reaction Rh(acac)(cod)* → Rh(cyclo[CH2CH2CHCHCH2CHCHCH])(acac)* + H* on Rh(111) precovered with 7.6 O per nm², 1.57 nm² cell, acac: acetylacetonate, cod: 1,5-cyclooctadiene by RPBE//rev-vdW-DF2 (remark: the layer has a lower arrangement that the search missed; the layer rearranges into a higher form than its reference, and a lower one may exist; the search may have missed a lower arrangement of the layer) => energy of the transition state relative to the gas-phase reactant 3.65 eV, energy of the transition state less that on the clean surface, both relative to the gas 2.09 eV
(CH3)3CNH2* → CH3C(CH2)(CH3)NH2* + H* reaction on toluene-precovered (1.1 toluene/nm²) Mo(110), lateral cell area: 1.75 nm² by harmonic transition-state theory on r2SCAN+rVV10//rev-vdW-DF2 (remark: the same calculation in rev-vdW-DF2 missed its lab check on clean surfaces' barriers; may be too fast, as any rise to the separated fragments isn't counted) => log10 of the forward rate constant in s⁻¹ (200 °C) 6.6, log10 of the forward rate constant in s⁻¹ (300 °C) 7.6, log10 of the forward rate constant in s⁻¹ (400 °C) 8.3
Si–O cleavage reaction SiF3–OSn(OH)3 + F⁻ in water (tin silicate cluster model), microsolvated by 3 extra waters, 1 mol/L etchant, associative route by LC-ωPBE-D3(BJ)/SMD//B3LYP-D4 (remark: this method missed its lab check; the metal has fewer neighbors than in many solids, so may react far more easily than its film; the metal may hold too few waters; forms with a further bridge, which can be much lower, were left out) => Gibbs energy barrier at 25 °C (largest rise from the reactants or any minimum reached first) 35.6 kJ/mol, log10 of the Eyring rate per bond in s⁻¹ (25 °C, 1 mol/L of etchant) 6.6
α-Al2O3(0001) (initially bare) modified by replacing O with 2 F, 7.3 nm⁻², recoil ejection of AlF from the surface, outward normal kick, whole AlF moiety with shared ligands, anchored by 2 Al-O, 3 Al-F and 1 F-Al bonds, Al 1.30 Å below the highest atom, 1.37 nm² cell, 0 K by r²SCAN (remark: not checked against measurements) => frozen-atom removal energy (to take neutral AlF far away with every atom frozen) 13.77 eV
GaN, Be dopant on a Ga site, charge 0, spin 1/2, about C3v symmetry, nucleus: Ga with 4 N at 1.95 to 1.97 Å, 5.13 Å from the atom with the most spin, mean of 3 alike by r2SCAN on HSE06 geometries => quadrupole coupling eQVzz/h of ⁶⁹Ga 3.18 MHz, net spin on the atom (in its Voronoi cell) 0.002 electrons
interstitial C near the interface of SiO2 on 4H-SiC(11-20), 0.7 Å into the 4H-SiC from interface 2, bonded to 1 C + 3 Si at charge +2, bonded to 1 C + 3 Si at charge -2, Fermi level at the VBM of 4H-SiC, against graphite by HISS (remark: one site in one model; includes a wider rearrangement of the stack; the defect moves or rebonds away from this site; not converged with the cell's size; not checked against measurements) => formation energy (charge -1) 4.81 eV, formation energy (charge -2) 7.33 eV
α-quartz SiO2, complex formed by a C dopant on an O site and K at an interstitial site, overall spin moment 2 μB when the defect charge is +1, 1 μB when it is 0, metastable arrangement when it is 0 by r²SCAN (remark: such energies were too low in their lab check) => vertical emission energy if radiative (electron capture at charge +1) 2.17 eV, vertical photoionization energy (electron release from charge 0) 4.58 eV, vertical emission energy if radiative (hole capture at charge 0) 2.03 eV, vertical photoionization energy (hole release from charge +1) 4.44 eV
(NH2 + H)/AlN(10-10) (one Al-NH2 bond per top Al, one N-H bond per top N), Ti atom (bonded to 4 Cl, and to 2 N of the surface) of intact adsorbed TiCl4, adsorbed at a surface density of 1.08 × 10¹⁴ per cm² by r2SCAN ΔSCF on r2SCAN+rVV10 geometries (remark: not checked against measurements; less sure for a transition metal in a compound) => initial-state part of the Ti 2p3/2 shift (relative to Ti bonded to 4 Cl in gaseous TiCl4) -1.51 eV
amorphous ternary oxide containing indium and gallium in a mole ratio of 1 to 5, O atom (bonded to 3 Ga; 2.04 Å from the defect) at an O vacancy (charge +2; the missing O was bonded to 3 Ga; nearest metals Ga at 2.1 Å, Ga at 2.4 Å, Ga at 3.0 Å, Ga at 3.1 Å and Ga at 3.6 Å) by r²SCAN (remark: not checked against measurements; a learned potential made the glass; includes a lasting rearrangement of the glass; without the cell's charged background, about 0.2 eV higher per unit of positive charge; with the core hole its sign may differ) => initial-state O 1s binding-energy shift (relative to its element's mean in the defect-free film) 0.57 eV, initial-state O 1s binding-energy shift (relative to the same atom without the defect) -0.03 eV
orthorhombic Hf0.5Zr0.5O2 sandwiched between two TiN(111) electrodes with 5.6 extra O/nm², O atom (bonded to 2 Hf at 2.05 to 2.30 Å and 2 Zr at 2.10 to 2.46 Å; 2.5 Å from the defect's centre; 4.1 Å into the orthorhombic Hf0.5Zr0.5O2 from the electrode's outer plane that the polarization points away from) at an O vacancy (4.0 Å into the orthorhombic Hf0.5Zr0.5O2 from the electrode's outer plane that the polarization points away from) in a stack by PBEsol ΔSCF on r2SCAN geometries (remark: atoms' shifts narrowly missed their lab check; one small model of the interface; the oxide has a head-to-head domain wall) => core-level O 1s binding-energy shift (relative to the same atom without the defect) -0.05 eV, initial-state part of the O 1s shift (relative to the same atom without the defect) 0.06 eV, final-state (screening) part of the O 1s shift (relative to the same atom without the defect) -0.11 eV
one Br atom on free-standing graphene with a 21.8° tilt boundary of pentagons and heptagons, where it lands by r2SCAN+rVV10 (remark: within the noise) => harmonic wavenumber of the guest with the sheet held still (highest mode) 65 cm-1, harmonic wavenumber of the guest with the sheet held still (2nd highest mode) 27 cm-1, harmonic wavenumber of the guest with the sheet held still (3rd highest mode, negative if imaginary) -14 cm-1
Au(111) surface carrying 10.3 adsorbed oxygen atoms per nm², with no termination before adsorption, reaction H2O(g) → O(surface) + H2(g), A = 0.87 nm² per surface cell by rev-vdW-DF2//r2SCAN+rVV10 (remark: r2SCAN+rVV10 missed its lab check; a rebuilt layer, which a real surface needn't reach) => mean reaction energy (from zero up to this coverage) 2.25 eV
cleavage of the Hf–O bond by aqueous F⁻ in the HfF3-OHf(OH)3 cluster model of HfO2, explicit solvation by 3 further H2O, 1 mol dm⁻³ etchant, mechanism in which the metal first coordinates the new ligand by PBE0-D3(BJ)/SMD//B3LYP-D4 (remark: this method missed its lab check; includes the metal's uptake of water; the metal may hold too few waters; forms with a further bridge, which can be much lower, were left out) => Gibbs energy of the reactant complex relative to the separated reactants (25 °C) -77.5 kJ/mol, Gibbs energy of the first transition state relative to the separated reactants (Hf-F forms, 25 °C) -52.6 kJ/mol, Gibbs energy of the intermediate relative to the separated reactants (with the bond whole and a new group other than water on the metal, 25 °C) -135.4 kJ/mol, Gibbs energy of the second transition state relative to the separated reactants (Hf-O breaks, 25 °C) -69.6 kJ/mol, Gibbs energy of the product complex relative to the separated reactants (25 °C) -100.5 kJ/mol
second intermediate formed when F⁻ cleaves the Ge-O bond of Ge(OH)-OGeOH (cluster model of GeO) in water, 3 further explicit waters, etchant at 1 mol/L, associative path; at this point: adduct by B3LYP-D4/C-PCM => Ge-O distance (bond to the leaving group) 1.887 Å
homogeneous gas-phase protolytic reaction between ZrH2F2 and H2 producing ZrH3F and HF by PBE0-D3(BJ)//ωB97X-D3(BJ) (remark: the same calculation in ωB97M-V missed its lab check on transition metals' reaction enthalpies) => reaction enthalpy at 298 K 225.4 kJ/mol
the aqueous cleavage of the Si-N bond of Si(NH2)2-NH in the ring Si(NH2)2NH(SiH2NH)3 (a cluster model of silicon nitride) by water (helped by H3PO4), 3 further explicit waters, etchant at 1 mol/L, associative path by ωB97M-V/SMD//B3LYP-D4 (remark: this method missed its lab check) => Gibbs energy of the reactant complex relative to the separated reactants (25 °C) -7.8 kJ/mol, Gibbs energy of the first transition state relative to the separated reactants (Si-O forms, 25 °C) 21.8 kJ/mol, Gibbs energy of the first intermediate relative to the separated reactants (adduct, 25 °C) -30.1 kJ/mol, Gibbs energy of the second transition state relative to the separated reactants (2 H transfers, 25 °C) -16.2 kJ/mol, Gibbs energy of the second intermediate relative to the separated reactants (adduct, 25 °C) -49.3 kJ/mol, Gibbs energy of the third transition state relative to the separated reactants (Si-O forms, 25 °C) -5.4 kJ/mol
hydroxylated In2O3 (bixbyite) (111), 3.4 bridging OH/nm^2, reaction O-H* + InCl3 → O-InCl2* + HCl (first ligand exchange), lateral cell area of 1.78 nm² by RPBE//r2SCAN+rVV10 (remark: r2SCAN+rVV10 missed its lab check on barriers; a barrierless path may exist; a higher saddle may lie on the way; the saddle may be that of another motion) => activation barrier (from the adsorbed state) 1.41 eV, transition-state energy (relative to the separated reactants) 0.44 eV, overall barrier (largest rise from any state to a later one, desorption included) 1.47 eV
4H-SiC (11-20), clean, C atom (in C4H12NSi; bonded to 3 H and N; one of 2 alike) of reacted SiMe3(NMe2) (split into C4H12NSi (on C and Si) and CH3 (on Si)), adsorbed at a surface density of 0.93 × 10¹⁴ per cm² by r2SCAN ΔSCF on r2SCAN+rVV10 geometries (remark: its lab check passed, but had no case like this; other products may be lower) => core-level C 1s binding energy (from the vacuum level of the adsorbate-free surface, calibrated to one measured line) 291.17 eV, core-level C 1s binding-energy shift (relative to the substrate's own line) 3.36 eV, initial-state part of the C 1s shift (relative to the substrate's own line) 1.92 eV, final-state (screening) part of the C 1s shift (relative to the substrate's own line) 1.44 eV
(0001) face of β-Si3N4 bearing 6.0 NH2 and 6.0 NH per 100 Å², reaction N-H* + ScCp3 → N-Sc(C5H5)2* + CpH (first ligand exchange), lateral cell size 1.50 nm² by r2SCAN+rVV10 => zero-point correction to the activation barrier (from the adsorbed state) -0.13 eV, zero-point correction to the transition-state energy (relative to the separated reactants) -0.14 eV, zero-point correction to the reaction energy (from the separated reactants to the separated products) -0.07 eV
interstitial H near the interface of SiO2 on Si0.75Ge0.25(001) strained to Si, on the a-SiO2 side, 1.0 Å from interface 2, bonds: 1 O at charge +1, 1 Si at charge -1 by r²SCAN (remark: one site in one model; a metastable level in HSE06; its rebonding leaves an atom further out short of a bond; the same calculation in HSE06 missed its lab check) => transition level above valence band of Si0.75Ge0.25 (+1/0) 0.29 eV, transition level above valence band of Si0.75Ge0.25 (0/-1) 0.48 eV
Ni2Si (Pnma), structure type Co2Si, lattice parameters b < a < c, [100] tensile test under uniaxial stress conditions by PBEsol => true tensile stress (at 8.8% tensile strain) 5.82 GPa, true tensile stress (at 10% tensile strain) 5.52 GPa
homogeneous gas-phase protolytic reaction between BBr3 and CH3CH2OH producing BBr2OCH2CH3 and HBr by ωB97X-D3(BJ) => B-Br distance (reacting bond in the first reactant) 1.89 Å, B-Br Mayer bond order (reacting bond in the first reactant) 1.38, Hirshfeld charge on the B in the first reactant 0.09 e, H-O distance (reacting bond in the second reactant) 0.96 Å, H-O Mayer bond order (reacting bond in the second reactant) 0.98
Os (P63/mmc), Se on Os's site at the I2 stacking fault on (0001) by r²SCAN (remark: this method missed its lab check; the reference site may not be converged) => change in the fault energy per 1% of sites (estimated for a dilute random solution) -52.8 mJ/m²
amorphous ternary oxide containing indium and zinc in a mole ratio of 5 to 1, O atom (bonded to 4 In; 3.46 Å from the defect) at an O vacancy (charge +2; the missing O was bonded to 3 In; nearest metals In at 2.3 Å, In at 2.5 Å, In at 2.8 Å, In at 3.2 Å and In at 3.2 Å) by r²SCAN (remark: such values missed their lab check; a learned potential made the glass) => quadrupole coupling C_Q of ¹⁷O 1.40 MHz, field-gradient asymmetry η 0.76